First-principles data

We ran HSE on Cl on O's site in amorphous InGaZnO4 of low density (5.24 g/cm³) (remark: a learned potential made the glass; not checked against measurements; some of its traps are shallow in r2SCAN, and may ionise in a larger cell) and found that its standard deviation over sites of the Fermi level at which charge states +1 and -1 have equal formation energy is 0.22 eV.